Compound & Space group & Theory & Result \\
\hline
ZnCd$_{3}$O$_{8}$ & R-3 & DFT (PBEsol) & ε$_{s}$ 10.6 \\
Nb2Fe & I4/mcm & PBEsol+DMFT & largest lasting magnetic moment of any d shell in the paramagnetic regime 0.273 Bohr magnetons; largest instantaneous d-electron local moment 1.775 Bohr magnetons; QP mass enhancement 1.264 \\